Computed values

At the LDA level, Rb2Ga2SiGe (P-6m2) (+2% biaxial strain in the (0001) plane) (remark: doubtful: the gap is so narrow that the bands may be crossed or inverted) shows a calculated E<sub>g</sub>^dir of 0.049 eV.
At the DD-RSH-CAM level, HfS<sub>6</sub>TiZr (Cm, monoclinic) (-2.4% uniaxial strain parallel to [010]) shows a calculated E<sub>g</sub>^dir of 1.393 eV.